Calculated properties

InGa$_{3}$Ba (space group I4mm), with the lattice vectors of BaGa$_{3}$Al by DFT-PBEsol (remark: without LO-TO splitting) -> maximum zone-center phonon frequency (no LO-TO splitting) 201 cm-1
Al$_{2}$InN$_{3}$ (space group I-4m2) by DFT-r2SCAN (remark: without LO-TO splitting) -> maximum zone-center phonon frequency (no LO-TO splitting) 739 cm-1
ordered In$_{0.6}$Ga$_{0.4}$P$_{0.8}$Sb$_{0.2}$ (space group Cm) by DFT-r2SCAN (remark: without LO-TO splitting) -> maximum zone-center phonon frequency (no LO-TO splitting) 356 cm-1
ordered PbMgS$_{1.5}$Se$_{0.5}$ (space group R-3m), with the lattice vectors of Pb$_{2}$Cd$_{2}$S$_{3}$Se by DFT-r2SCAN (remark: without LO-TO splitting) -> maximum zone-center phonon frequency (no LO-TO splitting) 308 cm-1
ordered Hg$_{0.25}$Zn$_{0.75}$S$_{0.5}$Te$_{0.5}$ (space group P3m1) by SG4 (remark: without LO-TO splitting) -> maximum zone-center phonon frequency (no LO-TO splitting) 311 cm-1
Sr2CdCu (space group R3m) by DFT-PBEsol (remark: without LO-TO splitting) -> maximum zone-center phonon frequency (no LO-TO splitting) 166 cm-1
Zn$_{2}$Pb$_{3}$Se$_{2}$Te$_{3}$ (space group R3m) by DFT-PBEsol (remark: without LO-TO splitting) -> maximum zone-center phonon frequency (no LO-TO splitting) 188 cm-1
Cr3Ge (space group Pm-3n) by DFT-r2SCAN (remark: without LO-TO splitting) -> maximum zone-center phonon frequency (no LO-TO splitting) 330 cm-1
Sc$_{2}$CuAuTe$_{4}$ (space group I-42m) by DFT-PBEsol (remark: without LO-TO splitting) -> maximum zone-center phonon frequency (no LO-TO splitting) 239 cm-1
AlRhRuTi (space group F-43m) by PET-OMAD-S (machine-learned potential) (remark: without LO-TO splitting) -> maximum zone-center phonon frequency (no LO-TO splitting) 320 cm-1
ZrPd3Au2 (space group Cmmm), +2% biaxial strain in the (001) plane, other dimensions held by DFT-r2SCAN (remark: without LO-TO splitting) -> maximum zone-center phonon frequency (no LO-TO splitting) 180 cm-1
Cu3P2 (space group P-4m2) by MACE-MPA-0 (machine-learned potential) (remark: without LO-TO splitting) -> maximum zone-center phonon frequency (no LO-TO splitting) 272 cm-1
ordered Mg$_{0.5}$Cd$_{0.25}$Zn$_{0.25}$S (space group Cm) by DFT-PBEsol (remark: without LO-TO splitting) -> maximum zone-center phonon frequency (no LO-TO splitting) 358 cm-1
Ga5Al2SbAs6 (space group R3m) by DFT-r2SCAN (remark: without LO-TO splitting) -> maximum zone-center phonon frequency (no LO-TO splitting) 380 cm-1
LaNa$_{2}$O$_{6}$I (space group R-3), -2% biaxial strain parallel to (11-20) by DFT-r2SCAN (remark: without LO-TO splitting) -> maximum zone-center phonon frequency (no LO-TO splitting) 768 cm-1
Ti$_{2}$In$_{2}$O$_{7}$ (space group C2/m) by DFT-PBEsol (remark: without LO-TO splitting) -> maximum zone-center phonon frequency (no LO-TO splitting) 864 cm-1